Simulation summary

HSE06 gives a substitutional vanadium impurity at the hafnium site in m-HfO$_{2}$ (charge -1, spin 1, about C1 symmetry, nucleus: O with 2 Hf at 2.02 to 2.08 Å and 1 V at 2.05 Å, 2.05 Å from the atom with the most spin) an isotropic part of the ¹⁷O hyperfine tensor of 3.62 MHz, an axial component of the ¹⁷O hyperfine tensor, (A∥ − A$_{iso}$)/2 of -1.42 MHz, a ¹⁷O C$_{Q}$ of -1.98 MHz, a quadrupole asymmetry parameter of 0.44, a spin density integrated over the atom's Voronoi cell of 0.026 electrons and a PAW-sphere s spin population of the atom of -0.001 electrons.
r2SCAN+rVV10 predicts that the band of the Hf-O stretch of OH bonded to Hf (mixed with the bend of OH bonded to Hf; the lower in wavenumber of 2 such; one mode per cell) at the reacting site before the step O-Hf(C5H5)(OH)2* + H2O → O-Hf(OH)3* + CpH (earlier: HfCp(NMe2)3 binds at O-H and loses NMe2 as HNMe2, then H2O replaces the grafted group's NMe2 with OH, releasing HNMe2 (twice)) on (101) surface of α-cristobalite SiO$_{2}$ with 4.9 Q³ silanols/nm² (computational cell 1.6 nm² in area) (remark: such values missed their lab check in r2SCAN+rVV10; less sure, as it couples to atoms that were held) has a ν̃_harm of 603 cm^-1.
r2SCAN+rVV10 gives the reaction O-H* + TiCl4 → O-TiCl3* + HCl (first ligand exchange) on 4H-SiC(0001), with one OH on each top Si atom (0.98 nm² cell) (remark: this method missed its lab check on barriers; a higher saddle may lie on the way; on the hexagonally stacked one of this polytype's two terraces) a reaction barrier with respect to the adsorbed initial state of 0.78 eV, an E(TS) − E(separated reactants) of 0.36 eV, a reverse activation energy relative to the adsorbed products of 0.98 eV and an overall barrier E$_{b}$ (biggest climb from any state to a downstream state, up to and including desorption) of 0.78 eV.
PBEsol on HSE06 geometries gives a vacancy of P next to interstitial H in zinc-blende GaP (space group F-43m) (charge +1, spin 1/2, about Cs symmetry, nucleus: P with 4 Ga at 2.34 to 2.36 Å, 2.34 Å from the atom with the most spin) (remark: this charge is never the stable one) a spin density integrated over the atom's Voronoi cell of 0.061 electrons.
r²SCAN predicts that ZrN (space group Fm$\bar{3}$m, #225) (stretched along [211], otherwise unconstrained) has a relative change in volume ΔV/V$_{0}$ under 1% tensile strain of 0.5 %, a relative change in volume ΔV/V$_{0}$ under 2.5% tensile strain of 1.2 %, a relative change in volume ΔV/V$_{0}$ under 5% tensile strain of 2.4 %, a relative change in volume ΔV/V$_{0}$ under 7.5% tensile strain of 3.7 %, a relative change in volume ΔV/V$_{0}$ under 10% tensile strain of 5.0 % and a relative change in volume ΔV/V$_{0}$ under 12.5% tensile strain of 6.3 %.
TASK predicts that V_Ga near the interface of SiO$_{2}$ on the polar faces of GaN (GaN (000$\bar{1}$) N-face against SiO$_{2}$, interface 2, 3.9 Å into GaN, site bonded to 4 N) (remark: one site in one model; the defect moves or rebonds away from this site; not converged with the cell's size; an unsure charge correction; the same calculation in HSE06 missed its lab check) has an ε(+3/0) − E$_{VBM}$, GaN of 0.49 eV.
harmonic transition-state theory on optB88-vdW//rev-vdW-DF2 predicts that the reaction W(C6H6)* + O* → W(cyclo[CCHCHCHCHCH])* + OH* on W(110) (remark: the same calculation in rev-vdW-DF2 missed its lab check on barriers; an adsorbate's ring lies on the surface, and has nearly left its metal; the barrier may be far too high, as the path may not begin at the reactant's lowest pose) has a base-10 logarithm of the per-site forward rate constant in s⁻¹ at 200 °C and unit coverages of -6.1, a base-10 logarithm of the per-site forward rate constant in s⁻¹ at 300 °C and unit coverages of -2.7, a base-10 logarithm of the per-site forward rate constant in s⁻¹ at 400 °C and unit coverages of -0.2 and a log10(k$_{rev}$/s⁻¹) at 300 °C, per site at unit coverages of 3.8.
TASK on r2SCAN+rVV10 geometries predicts that the short-circuited TaN(111)/Pca2_1-Hf$_{0.5}$Zr$_{0.5}$O$_{2}$(001)/TaN(111) heterostructure with each electrode terminated by its Ta plane (8 cation planes thick, ordered alloy, rock-salt TaN strained to fit the film, abrupt single-domain model, polarization counted from cubic fluorite, with 1 O added for each outermost cation at its top interface, at the top electrode) (remark: the same calculation in r2SCAN+rVV10 missed its lab check; an electrode reconstructed; includes any change in the interface's bonding) has a change in the interfacial barrier E$_{C}$ − E$_{F}$ on ferroelectric switching (P away from minus toward the electrode) of 0.31 eV.